SiClF2 adsorbed on Si-terminated C49-TiSi2(021) (axes a < c < b)
functional: rev-vdW-DF2
Bader charge on the adsorbate (net): -0.34 e
adsorption-induced work function change at a coverage of one adsorbate per 1.36 nm²: 0.19 eV
highest harmonic vibrational frequency of the adsorbate: 873 cm⁻¹

C atom adsorbed on Rh(111) at a C precoverage of 4.0 nm⁻², 1.01 nm² cell
functional: rev-vdW-DF2
Bader charge on the adsorbate (net): -0.36 e
adsorption-induced work function change: 0.09 eV
highest harmonic vibrational frequency of the adsorbate: 557 cm⁻¹

H2Se adsorbed on the amorphous HfO2 surface carrying 6.7 OH per square nanometre, coverage 0.84 per nm², intact
functional: r²SCAN+rVV10
remark: one small patch, and a learned potential made the glass
Bader charge on the adsorbate (net, positive for electron loss): 0.03 e
change in vacuum level on adsorption: 0.01 eV

Ta(NH)Cl5 on N-terminated ε-TaN(10-11)
functional: rev-vdW-DF2
Bader charge on the adsorbate (net): -1.70 e
adsorption-induced work function change at a coverage of one adsorbate per 1.12 nm²: 1.18 eV
highest harmonic vibrational frequency of the adsorbate: 3292 cm⁻¹

CF3CCHC(CF3)O* on Al-terminated θ-CuAl2(001)
functional: rev-vdW-DF2
remark: the surface itself rearranges; some starts fell apart, so it may be short-lived
Bader charge on the adsorbate (net): -2.58 e
adsorption-induced work function change at a coverage of one adsorbate per 1.83 nm²: 0.44 eV
highest harmonic vibrational frequency of the adsorbate: 3028 cm⁻¹

Ni(CH3CH(CH3)NCHCHNC(CH3)CH3)(iPr-dad) adsorbed on Al/Ni-terminated NiAl(110), iPr-dad: 1,4-diisopropyl-1,4-diazabutadiene
functional: rev-vdW-DF2
Bader charge on the adsorbate (net): -2.08 e
adsorption-induced work function change at a coverage of one adsorbate per 1.64 nm²: -1.55 eV
highest harmonic vibrational frequency of the adsorbate: 3021 cm⁻¹

RuCl2(CO) adsorbate on Ru/Si-terminated RuSi(110) in the CsCl structure
functional: rev-vdW-DF2
Bader charge on the adsorbate (net): -0.78 e
adsorption-induced work function change at a coverage of one adsorbate per 0.97 nm²: 0.26 eV
highest harmonic vibrational frequency of the adsorbate: 1971 cm⁻¹

RuO4 on an unpassivated rutile SnO2(110) surface, coverage 0.78 per nm², intact
functional: r²SCAN+rVV10
Bader charge on the adsorbate (net, positive for electron loss): -0.16 e
change in vacuum level on adsorption: -0.56 eV

Ru(acac)2(CO)2 adsorbed on Ru(0001) precovered with 13.2 Al per nm², 1.59 nm² cell, acac: acetylacetonate
functional: rev-vdW-DF2
remark: the surface itself rearranges; the search may have missed a lower arrangement of the layer
Bader charge on the adsorbate (net): -3.26 e
adsorption-induced work function change: -0.58 eV
highest harmonic vibrational frequency of the adsorbate: 3108 cm⁻¹

adsorbed HfNI on Hf/N-terminated HfN(100)
functional: rev-vdW-DF2
remark: the program warned about an electronic state
Bader charge on the adsorbate (net): -0.84 e
adsorption-induced work function change at a coverage of one adsorbate per 1.03 nm²: 1.08 eV
highest harmonic vibrational frequency of the adsorbate: 726 cm⁻¹

Al(C2H5) adsorbed on Al-terminated RuAl(100)
functional: rev-vdW-DF2
Bader charge on the adsorbate (net): -0.56 e
adsorption-induced work function change at a coverage of one adsorbate per 1.07 nm²: 0.29 eV
highest harmonic vibrational frequency of the adsorbate: 2983 cm⁻¹

SiH3/H/Si0.5Ge0.5(100)-(2×1) with 1 ML H, i.e. one H per surface dimer atom, coverage 0.82 per nm², intact
functional: r²SCAN+rVV10
remark: one random arrangement of the alloy; at best metastable, as a reacted form is lower in r2SCAN+rVV10; a bond of the surface opens
Bader charge on the adsorbate (net, positive for electron loss): 0.01 e
change in vacuum level on adsorption: 0.03 eV
absolute Hirshfeld spin moment of the adsorbate: 0.09 μB

HfBr4 adsorbed on bare RuO2(110), coverage 0.85 per nm², intact
functional: r²SCAN+rVV10
remark: partly dissociated, with a bond stretched by over 18%; the slab's magnetism is unchecked; the slab's magnetism is probably much exaggerated; at best metastable, as a reacted form is lower in r2SCAN+rVV10
Bader charge on the adsorbate (net, positive for electron loss): 0.32 e
work function change upon adsorption: 1.20 eV
absolute Hirshfeld spin moment of the adsorbate: 0.05 μB

Si2H6 on hydroxylated wz-ZnO(10-10) (3.0 terminal OH, 3.0 bridging OH, 3.0 H2O per nm²), coverage 0.75 per nm², intact
functional: r²SCAN+rVV10
remark: some Bader basins are ill defined
Bader charge on the adsorbate (net, positive for electron loss): 0.02 e

MoH2Cp2 adsorbed on Si-terminated tetragonal MoSi2(112) precovered with 15.7 Si per nm², 1.65 nm² cell
functional: rev-vdW-DF2
remark: the surface itself rearranges; the layer rearranges into a lower form than its reference; an adsorbed state may be short-lived; the search may have missed a lower arrangement of the layer; the layer is metastable
Bader charge on the adsorbate (net): 0.48 e
adsorption-induced work function change: -1.73 eV
highest harmonic vibrational frequency of the adsorbate: 3156 cm⁻¹

SiC adsorbed on Mo(110)
functional: rev-vdW-DF2
Bader charge on the adsorbate (net): -1.10 e
adsorption-induced work function change at a coverage of one adsorbate per 1.12 nm²: 0.08 eV
highest harmonic vibrational frequency of the adsorbate: 641 cm⁻¹

benzene adsorbed on hydroxylated anatase TiO2(001), with 4.7 terminal OH per nm², coverage 0.78 per nm², intact
functional: r²SCAN+rVV10
remark: the real surface's reconstruction is left out
Bader charge on the adsorbate (net, positive for electron loss): 0.05 e
change in vacuum level on adsorption: -0.19 eV

COH adsorbed on Si-terminated TaSi2(10-12)
functional: rev-vdW-DF2
Bader charge on the adsorbate (net): -1.28 e
adsorption-induced work function change at a coverage of one adsorbate per 1.53 nm²: -0.09 eV
highest harmonic vibrational frequency of the adsorbate: 3578 cm⁻¹

Ta(NMe2)5 adsorbed on amorphous InGaZnO4 with 6.9 OH per nm², coverage 0.86 per nm², intact
functional: r²SCAN+rVV10
remark: one small patch, and a learned potential made the glass; the surface is metastable, as it has a lower form; at best metastable, as a reacted form is lower in r2SCAN+rVV10
Bader charge on the adsorbate (net, positive for electron loss): 0.12 e
change in vacuum level on adsorption: -0.58 eV

atomic Cl adsorbed on TiN(111), with a full layer of F in the places of the next N, coverage 1.08 per nm²
functional: r²SCAN+rVV10
remark: an idealized termination; a bond of the surface opens
Bader charge on the adsorbate (net, positive for electron loss): -0.69 e
work function change upon adsorption: 0.46 eV
absolute Hirshfeld spin moment of the adsorbate: 0.00 μB

enol Hacac on the unpassivated copper (100) surface, coverage 0.99 per nm², intact
functional: r²SCAN+rVV10
Bader charge on the adsorbate (net, positive for electron loss): -0.63 e
work function change upon adsorption: -0.69 eV

PCl3 adsorbed on amorphous Al2O3 with 7.2 OH per nm², coverage 0.90 per nm², intact
functional: r²SCAN+rVV10
remark: one small patch, and a learned potential made the glass; the surface is metastable, as it has a lower form; at best metastable, as a reacted form is lower in r2SCAN+rVV10
Bader charge on the adsorbate (net, positive for electron loss): -0.04 e
change in vacuum level on adsorption: 0.23 eV

OSiO adsorbed on Ir(111)
functional: rev-vdW-DF2
Bader charge on the adsorbate (net): -0.15 e
adsorption-induced work function change at a coverage of one adsorbate per 1.03 nm²: 0.16 eV
highest harmonic vibrational frequency of the adsorbate: 949 cm⁻¹

N2 adsorbed on silicon (100)-(2×1) terminated with one Cl per dimer atom, coverage 0.85 per nm², intact
functional: r²SCAN+rVV10
Bader charge on the adsorbate (net, positive for electron loss): 0.00 e
change in vacuum level on adsorption: -0.01 eV